DFT results

## Se$_5$V (Cmcm), at 300 K
r²SCAN+rVV10 results
median speed (heat carriers along the best direction): 1.8 km/s
median lifetime (heat carriers along the best direction): 9.9 ps

## manganous bromide (P-3m1), at 300 K
r²SCAN+U+rVV10 results
median speed (heat carriers along the worst direction): 1.2 km/s
median lifetime (heat carriers along the worst direction): 21 ps

## WMoSe3S (P3m1), at 300 K
r²SCAN+rVV10 results
median speed (heat carriers along the worst direction): 1.4 km/s
median lifetime (heat carriers along the worst direction): 150 ps

## AgNiO$_8$S$_2$ (P-1), at 300 K
r²SCAN+U results
median speed (heat carriers along the best direction): 1.6 km/s
median lifetime (heat carriers along the best direction): 2.0 ps

## Mg2Cd3TeS4 (I-4m2), at 300 K
r²SCAN+rVV10 results
median speed (heat carriers along the best direction): 1.5 km/s
median lifetime (heat carriers along the best direction): 12 ps

## BiSSbTe$_2$ (R3m), at 300 K
r²SCAN+rVV10 results
median speed (heat carriers along the best direction): 1.2 km/s
median lifetime (heat carriers along the best direction): 12 ps

## AgAl$_3$As$_2$Te$_2$ (P-4m2), at 600 K
r²SCAN+rVV10 results
median speed (heat carriers along the worst direction): 1.7 km/s
median lifetime (heat carriers along the worst direction): 20 ps

## Ca$_2$Cu$_2$HfS$_5$ (C2/m), at 300 K
r²SCAN results
median speed (heat carriers along the worst direction): 1.5 km/s
median lifetime (heat carriers along the worst direction): 8.3 ps

## AsGeP (C2), at 300 K
r²SCAN+rVV10 results
median speed (heat carriers along the best direction): 2.6 km/s
median lifetime (heat carriers along the best direction): 83 ps

## CrPS$_3$Se (C2/m), at 600 K
r²SCAN+rVV10 results
median speed (heat carriers along the worst direction): 1.5 km/s
median lifetime (heat carriers along the worst direction): 21 ps

## RhTe6I3 (R-3c), at 300 K
r²SCAN+rVV10 results
median speed (heat carriers along the best direction): 1.0 km/s
median lifetime (heat carriers along the best direction): 7.5 ps

## Co$_2$O$_4$Sr (P2$_1$/m), at 300 K
r²SCAN+U results
median speed (heat carriers along the worst direction): 2.5 km/s
median lifetime (heat carriers along the worst direction): 29 ps